monoclinic K12Ga5Ge7H41 [No. 6] | DFT (r2SCAN) | mean energy to give off all its H2 0.40 eV per molecule | mass that it can give off as H2 3.02 %